amorphous SiO2 with 4.1×10¹⁴ OH/cm², reaction O-H* + Ru(EtCp)(NC4H4) → O-Ru(EtCp)* + pyrrole (Ru(EtCp)(NC4H4) = (ethylcyclopentadienyl)(pyrrolyl)ruthenium) at a full inhibitor layer of bis(dimethylamino)dimethylsilane (bound by SiMe2(NMe2)2 + H* → SiC4H12N* + C2H7N; 2.1 per nm²), less one molecule per cell,, cell footprint 1.45 nm²; rev-vdW-DF2//r2SCAN+rVV10 (remark: not checked against measurements; one patch of a glass that a learned potential made; the reference layer relaxed to a lower form; the slab has a lower form); reaction energy with the products still adsorbed, referenced to the separated reactants: 0.09 eV; reaction energy between isolated reactants and isolated products: 1.10 eV
the reaction cyclo[CCHCHCHCHCH]* + O* → cyclo[CCCHCHCHCH]* + OH* on Rh(211); optB88-vdW//rev-vdW-DF2 (remark: not checked against measurements); ΔE of reaction with adsorbates at infinite separation: 0.02 eV